Computed values

We ran HSE06 on Si incorporated on the Hf sublattice paired with Si incorporated on the Hf sublattice in HfZrO4 in Pc (ordered alloy, lowest-energy configuration for each charge state) (remark: it may have changed its form; not checked against measurements) and found that its strain-induced shift in formation energy under +2% in-plane biaxial strain on (001), charge state q = 0 is -340 meV.